First-principles data

bare TiSi2 (001) substrate (C54 phase), surface Ti atom (bonded to 6 Si, and to 2 O of the adsorbate; 0.1 Å above the adsorbate-free surface's top heavy atom) beside intact adsorbed RuO4, surface concentration Γ = 0.64 nm⁻²
functional: PBEsol ΔSCF on r2SCAN+rVV10 geometries
remark: its lab check passed, but had no case like this; the thin slab distorts; the surface is metastable, as it has a lower form; partly dissociated, with a bond stretched by over 18%; at best metastable, as a reacted form is lower; a bond of the surface opens
ΔEB(Ti 2p3/2) relative to the substrate line: 0.96 eV

clean TiN(100), surface Ti atom (bonded to 5 N, and to Cl of the adsorbate; 0.1 Å below the adsorbate-free surface's top heavy atom; one of 4 alike) beside intact adsorbed SiCl4, surface concentration Γ = 0.86 nm⁻²
functional: RPBE ΔSCF on r2SCAN+rVV10 geometries
remark: its lab check passed, but had no case like this; at best metastable, as a reacted form is lower
ΔEB(Ti 2p3/2) relative to the substrate line: 0.01 eV